B1 Ir3 Sc1 (space group Pm3̄m, cubic) was studied in r²SCAN, where its R at λ = 450 nm equals 54 %, its R at λ = 550 nm equals 47 %, its R at λ = 633 nm equals 41 % and its R at λ = 650 nm equals 40 %. Al1 C2 Zr4 (space group Cmcm, orthorhombic) was studied in r²SCAN, where its R at λ = 450 nm equals 43 %, its R at λ = 550 nm equals 44 %, its R at λ = 633 nm equals 42 % and its R at λ = 650 nm equals 42 %. Ca1 Hf1 Sb3 Zn1 (space group P2₁/m, monoclinic) was studied in r2SCAN+rVV10, where its R at λ = 450 nm equals 43 %, its R at λ = 550 nm equals 42 %, its R at λ = 633 nm equals 42 % and its R at λ = 650 nm equals 42 %. Within r²SCAN, N1 Pt1 Rh1 Sr2 (space group P4/mmm, tetragonal) is found to have a R at λ = 450 nm of 51 %, a R at λ = 550 nm of 52 %, a R at λ = 633 nm of 50 % and a R at λ = 650 nm of 50 %. La4Pt2Au3 (space group P-3m1) was studied in r²SCAN, where its R at λ = 450 nm equals 41 %, its R at λ = 550 nm equals 48 %, its R at λ = 633 nm equals 56 % and its R at λ = 650 nm equals 59 %. Within r²SCAN, La2 Ni12 P7 (space group P6̄, hexagonal) is found to have a R at λ = 450 nm of 41 %, a R at λ = 550 nm of 44 %, a R at λ = 633 nm of 49 % and a R at λ = 650 nm of 51 %. Within r²SCAN, Ce1 Cu1 Ge1 (space group P6₃/mmc, hexagonal) is found to have a R at λ = 450 nm of 39 %, a R at λ = 550 nm of 45 %, a R at λ = 633 nm of 51 % and a R at λ = 650 nm of 51 %. B2 Mo1 Ru5 Y2 (space group P4/mbm, tetragonal) was studied in r²SCAN, where its R at λ = 450 nm equals 58 %, its R at λ = 550 nm equals 58 %, its R at λ = 633 nm equals 56 % and its R at λ = 650 nm equals 55 %.